DFT results

TaMoS2Se2 (P-6m2) was studied in PBE+D3(BJ), where its formation energy equals -0.94 eV per atom.